wurtzite aluminum nitride (space group P6_3mc, #186), Na incorporated on the Al sublattice, charge -1, spin 1/2, about Cs symmetry, nucleus: N with 3 Al at 1.80 to 1.82 Å and 1 Na at 2.17 Å, 3.61 Å from the atom with the most spin, mean of 2 alike by DD-PBE0 on HSE06 geometries => isotropic ¹⁴N hfcc 0.80 MHz, ¹⁴N anisotropic hyperfine constant b (A∥ = a + 2b) 1.30 MHz, ¹⁴N nuclear quadrupole coupling constant -0.72 MHz, Voronoi spin population of the atom 0.023 electrons
hexagonal gallium nitride, complex formed by Sc incorporated on the Ga sublattice and Ca incorporated on the Ga sublattice, charge +1, spin 1, about Cs symmetry, nucleus: N with 4 Ga at 1.93 to 1.96 Å, 2.89 Å from the atom with the most spin, mean of 2 alike by r²SCAN on HSE06 geometries (remark: in a test radical the isotropic part was over 25% off the all-electron value) => isotropic ¹⁴N hfcc 2.23 MHz, ¹⁴N anisotropic hyperfine constant b (A∥ = a + 2b) 1.84 MHz
h-BN (space group P63/mmc), C on B's site next to Si on B's site, at the measured lattice, charge +1, spin 1/2, about C1 symmetry, nucleus: N with 2 B at 1.43 to 1.44 Å and 1 Si at 1.68 Å, 1.68 Å from the atom with the most spin by HSE06 => isotropic ¹⁴N hfcc 18.1 MHz, ¹⁴N anisotropic hyperfine constant b (A∥ = a + 2b) 3.84 MHz, ¹⁴N nuclear quadrupole coupling constant -1.30 MHz, electric field gradient asymmetry parameter 0.23, Voronoi spin population of the atom 0.069 electrons, Ns↑ − Ns↓ in the atom's PAW sphere 0.007 electrons